| crystal | space group | case | theory | frequency ω at which the normalized cumulative κL of 100 nm grains reaches 50% [1/cm] | frequency ω at which the normalized cumulative κL of 100 nm grains reaches 90% [1/cm] |
|---|---|---|---|---|---|
| Ga2SrSe4 | Cccm, #66 | T/K = 600 | r2SCAN+rVV10 | 46 | 132 |